Simulation summary

CsHgAuS2 in Cmme was studied in r2SCAN+rVV10, where its mean electron effective mass equals 0.53 electron masses.

C23H16O in P-1 was studied in r2SCAN+rVV10, where its electron mass (at 6° from [01−1]) equals 14 m_e and its electron mass (at 22° from [111]) equals 39 m_e.

rhombohedral rhodium silver boride Rh2AgB in R-3m was studied in r²SCAN, where its absorption of a small sphere in water (400 to 700 nm) equals 20 μm²/μm³ and its absorption of a small sphere in water (700 to 1350 nm) equals 5.1 μm²/μm³.

Within r²SCAN, tetragonal intermetallic VPd2Pt in P4/mmm is found to have a density of 13 g/cm³.

Within r²SCAN, orthorhombic intermetallic IrPd5 in Cmmm is found to have a states at the Fermi level of 1.51 per eV per atom.

rhombohedral intermetallic YSc3Pd8Sn4 in R-3m was studied in r²SCAN, where its elastic constant (C11) equals 199 GPa, its elastic constant (C12) equals 106 GPa, its elastic constant (C13) equals 88.7 GPa, its elastic constant (C33) equals 162 GPa, its elastic constant (C44) equals 31.9 GPa and its elastic constant (C14) equals 19.2 GPa.

monoclinic sodium lead plutonium chloride Na2PbPuCl8 in P2/m was studied in r2SCAN+U, where its sizes of spin moments (with spin-orbit coupling, Pu) equals 3.70 μB and its net spin moment (with spin-orbit coupling) equals 3.86 μB per formula unit.

pyrochlore Y2Hf2O7 was studied in r2SCAN + SOC, where its valence split off energy equals 0.19 eV, its valence spin splitting equals 0.00 meV, its valence spin splitting coefficient α equals 0.00 eV Å, its conduction spin splitting equals 0.00 meV and its conduction spin splitting coefficient α equals 0.00 eV Å.

Within HSE, monoclinic sodium silver technetium chloride NaAg2TcCl8 in P2/m is found to have a calculated least direct gap of 0.32 eV.

BaPd2As2 in P21/m was studied in r²SCAN, where its mean Bader basin volume (Ba) equals 24.3 Å³, its mean Bader basin volume (Pd) equals 19.7 Å³ and its mean Bader basin volume (As) equals 21.1 Å³.

orthorhombic rubidium potassium aluminum arsenide RbK2AlAs2 in Ibam was studied in r²SCAN, where its r2SCAN gap without the coupling equals 0.84 eV.

hexagonal gadolinium antimonide Gd5Sb3 in P6_3/mcm was studied in r2SCAN+rVV10, where its resistivity times mean free path along worst axis equals 61.3 ×10⁻¹⁶ Ω m² and its spin polarisation of current equals 61 %.